Calculated properties

According to TPSSh, Al2CaSrO5 [Cm, monoclinic] (remark: doubtful: it includes the strain energy of another functional's geometry) has a ΔE_mix vs. Ima2 Ca2Al2O5 and Ima2 Sr2Al2O5 of 13.08 meV atom⁻¹.